According to MACE-MPA-0 (machine-learned potential), Sr2HfNiO6 (space group P4/mmm) (ordering with P4/mmm symmetry, 67% of pairs unlike) has a V/N of 12.7 Å3/atom.
At the PBEsol+DMFT level, CrPtPd6 (space group P4/mmm) shows a largest persistent d-electron local moment in the paramagnet of 4.069 Bohr magnetons and a highest instantaneous on-site magnetic moment of the d electrons of 4.202 Bohr magnetons.